First-principles data

| Formula | Space group | System | Method | Remark | Result | measured |
|---|---|---|---|---|---|---|
| In2HfSiO7 | Cm | (010) surface, 8.8 Å film | HSE | - | surface energy 1.03 J/m² | - |
| tetragonal TiZn2O4 | - | - | CAM-B3LYP | - | calculated maximum gap around the Fermi energy 7.343 eV; calculated E_LUMO − E_HOMO 7.343 eV | TiZn2O4 (cubic inverse spinel, Fd-3m): optical gap 3.44 eV (direct Tauc plot, phase assigned within multiphase powder, diffuse reflectance Tauc plot) |
| orthorhombic HgCd2Se3 | Imm2 | As(Hg) center, 1-in-5 replacement | GGA-PBEsol | doubtful: it relaxed to a cell whose proportions differ from the given one's by over 8% | substitution energy 1.70 eV | - |
| tetragonal SnCuBa(100) surface | P4/nmm | 7.0 Å slab | r²SCAN | - | E_vac − EF 2.74 eV | - |
| AuCu3Al2 | C2/c | - | GAM | - | electronic DOS in a window of about ±0.4 eV centered on the Fermi energy 0.228 states/eV per atom | - |
| tetragonal CrMo8 | I4/mmm | - | SevenNet-l3i5 (machine-learned potential) | - | elastic modulus C44 26.05 GPa; Poisson's ratio (Hill) 0.434; longitudinal wave velocity of the polycrystalline aggregate 5.648 km s⁻¹; speed of sound (shear waves, polycrystal) 1.928 km s⁻¹; Debye temperature from elastic constants 261.9 K | - |
| Pb4Sn4S2TeSe5 | Pm | - | PBE0 | - | calculated bandgap 0.95 eV | - |
| orthorhombic RuB2(100) surface | - | 5.7 Å slab | r²SCAN | - | E_vac − EF 5.07 eV | - |
| monoclinic Ni7Nb2(001) surface | C2/m | 11.7 Å slab | HSE | - | E_vac − EF 4.97 eV | - |
| tetragonal Ga2ZrSc2(100) surface | P4/mbm | 11.4 Å slab | HSE | doubtful: it includes the strain energy of another functional's geometry | surface energy 1.69 J/m² | - |
| hexagonal TiS | P-6m2 | Re(Ti) center, 1-in-18 replacement | GFN1-xTB (tight binding) | doubtful: it relaxed to a cell whose proportions differ from the given one's by over 8% | electronic DOS in a window of about ±0.4 eV centered on the Fermi energy 2.653 states/eV per atom | - |
| tetragonal NbHf4C5 | I4/m | - | mBEEF | - | electronic DOS in a window of about ±0.2 eV centered on the Fermi energy 0.184 states/eV per atom | - |
| Ca2MnSnSe4 | P2/m | neutral Ca vacancy (site 2 of 2), 32-atom cell, from the pure elements | GGA-PBEsol | - | formation energy E_f 3.92 eV | - |
| orthorhombic Al4SrBaO8 | Imm2 | H(O) center (site 2 of 3), 3.12% H doping | HSE | - | calculated maximum gap around the Fermi energy 5.907 eV; calculated E_LUMO − E_HOMO 0.000 eV | - |
| hexagonal GaBaGe | P6_3/mmc | Si(Ge) center, 25% Si doping | WC | - | electronic DOS in a window of about ±0.4 eV centered on the Fermi energy 0.475 states/eV per atom | - |
| rhombohedral AlZnPdBa(11-20) surface | R3m | 10.9 Å slab | GGA-PBEsol | - | electronic DOS in a window of about ±0.2 eV centered on the Fermi energy 0.695 states/eV per atom | - |
| SrRh4P3 | P4/mmm | neutral Sr vacancy, 32-atom cell | rVV10 | - | electronic DOS in a window of about ±0.4 eV centered on the Fermi energy 0.387 states/eV per atom | - |
| cubic Ga2Ni3MnV2 | Pn-3m | - | GGA-PBEsol | - | formation energy from the elements -0.31 eV per atom | - |
| SiGe3C6 | Cm | - | r²SCAN | - | formation energy from the elements 0.51 eV per atom | - |
| monoclinic InMgSiN3 | Cc | Ge(Si) center, 1-in-8 replacement | r²SCAN | - | a-axis length 9.911 Å; unit cell dimension b 5.725 Å; lattice parameter c 5.143 Å; doped-site bond distance d_avg, averaged over the 4 nearest neighbours 1.854 Å; change in average atomic volume 0.868 % | - |
| tetragonal GaPt2CaSi(100) surface | P4/nmm | 6.2 Å slab | rev-vdW-DF2 | doubtful: it includes the strain energy of another functional's geometry | surface energy 1.21 J/m² | - |
| triclinic La6Sb2AsTe3 | P-1 | K(La) center (next to 2 As, 1 Sb and 3 Te), 1-in-18 replacement | PET-MAD-S 1.6 (machine-learned potential) | - | substitution energy 1.02 eV | - |
| tetragonal Ga4PtIr3(110) surface | P4/mmm | 4.1 Å slab | r²SCAN | - | average nearest-neighbor distance 2.597 Å; film thickness (nucleus to nucleus) 2.465 Å; shortest interatomic contact 2.567 Å | - |
| hexagonal Zr2BTe(11-20) surface | P6_3/mmc | 5.4 Å slab | HSE | - | calculated bandgap 0.00 eV | - |